When MoTi in C2/m, No. 12 is calculated with DFT-LDA, the mean atomic volume is 15 Å^3/atom.